Crystal	Space group	Method	Formation energy [eV per atom]
Sc2F3Br3	R3	SevenNet-0+D3(BJ) (machine-learned potential)	-2.86
Na2MnF6	P-3m1	PBE+U	-2.81